Calculated properties

RbOH (P21/m), (001) plane strained biaxially by +1.6%; PBE; a: 4.291 Å; b-axis length: 4.311 Å; unit-cell parameter c: 6.179 Å; ρ: 3.061 g/cm3; mean distance to the closest neighbouring atom: 1.582 Å; shortest O–neighbor distance in the first coordination shell: 0.973 Å [lab value: unstrained RbOH (P21/m): density = 3.203 g/cm³ (284 K)]
BaTl2 (P63/mmc), +0.5% biaxial strain in the (0001) plane; PBEsol; a: 5.272 Å; unit-cell parameter c: 8.270 Å; ρ: 9.112 g/cm3; mean distance to the closest neighbouring atom: 3.250 Å; shortest Ba–neighbor distance in the first coordination shell: 3.483 Å; maximum first-shell bond length around barium: 4.135 Å
CsCuCl3 (C2221), (001) plane strained biaxially by -0.5%; PBEsol; a: 7.197 Å; b-axis length: 11.94 Å; unit-cell parameter c: 11.89 Å; ρ: 3.938 g/cm3; mean distance to the closest neighbouring atom: 2.486 Å; shortest Cl–neighbor distance in the first coordination shell: 2.208 Å
VCrSe2 (C2/m), +1.2% [010] uniaxial strain; PBE; a: 6.221 Å; b-axis length: 3.913 Å; unit-cell parameter c: 5.977 Å; ρ: 5.958 g/cm3; mean distance to the closest neighbouring atom: 2.573 Å; shortest Cr–neighbor distance in the first coordination shell: 2.559 Å
TiVO4 (Cmmm); PBEsol; a: 6.441 Å; b-axis length: 6.502 Å; unit-cell parameter c: 2.877 Å; ρ: 4.488 g/cm3; mean distance to the closest neighbouring atom: 1.920 Å; shortest V–neighbor distance in the first coordination shell: 1.911 Å
MgCd2Te3 (P3m1); PBEsol; a: 4.584 Å; unit-cell parameter c: 11.19 Å; ρ: 5.153 g/cm3; mean distance to the closest neighbouring atom: 2.799 Å; shortest Te–neighbor distance in the first coordination shell: 2.789 Å; maximum first-shell bond length around tellurium: 2.816 Å
CsCu3S2 (P-3m1), -3% [1-100] uniaxial strain; PBE; a: 5.312 Å; unit-cell parameter c: 6.821 Å; ρ: 3.783 g/cm3; mean distance to the closest neighbouring atom: 2.417 Å; shortest Cs–neighbor distance in the first coordination shell: 3.611 Å; maximum first-shell bond length around cesium: 3.634 Å
pyrochlore Sb2Pb2O7; r²SCAN; a: 10.72 Å; ρ: 8.310 g/cm3; mean distance to the closest neighbouring atom: 2.102 Å [lab value: a = 10.4 Å (cubic E8_1)]